1. a-InGaZnO4, Zn atom (bonded to 5 O at 1.96 to 2.45 Å), no defects, quench #6: HSE06 on r2SCAN geometries (remark: such values missed their lab check; a learned potential made the glass) ⁶⁷Zn NMR quadrupolar coupling parameter C_Q 25.0 MHz
2. isolated slab with 6 metal-atom layers built from bulk P42/nmc ZrO2 in the (001) orientation, 3.6 x 3.6 x 5.2 Å reference cell for hkl, uncovered surfaces: one-shot HSE06 on r2SCAN+rVV10 orbitals and geometries (remark: not checked against measurements; the k-mesh can miss a band edge) E_vac − E_VBM averaged over both surfaces 8.37 eV, electron affinity E_vac − E_C (avg. of both sides) 3.24 eV, calculated band gap (counting any surface states) 5.13 eV
3. reaction MoH2(cyclo[CCHCHCHCH])(Cp)* → MoH2(Cp)* + cyclo[CCHCHCHCH]* on Mo(111): r2SCAN+rVV10//rev-vdW-DF2 (remark: the same calculation in rev-vdW-DF2 missed its lab check) forward barrier E_a,fwd, referenced to the adsorbed reactant 0.58 eV
4. a-SiO2 with OH coverage of 4.1 nm⁻², Sn atom (in C4H12N2Sn; bonded to 2 N, and to 2 O of the surface) of the adsorbed product of the step O-H* + O-Sn(NMe2)3* → (O)2Sn(NMe2)2* + HNMe2 (earlier: Sn(NMe2)4 binds at O-H and loses NMe2 as HNMe2), surface coverage 0.69 nm⁻²: r2SCAN+rVV10 (remark: one small patch, and a learned potential made the glass; the surface is metastable, as it has a lower form; the product may have lower forms) smallest bonded Sn–N distance 2.02 Å, Sn-N bond length (max) 2.05 Å, smallest r(Sn–O) to a substrate atom 1.96 Å, maximum bond length r_max(Sn–O_surf) 2.01 Å, perpendicular height above the outermost heavy atom of the adsorbate-free substrate 0.8 Å